Calculated properties

WC predicts that ZnTe (Cmcm, #63) (remark: doubtful: it includes the strain energy of another functional's geometry) has a formation energy of -0.15 eV/atom. In the lab, ZnTe (F-43m) shows a formation enthalpy of -28.1 kcal/mol (298 K).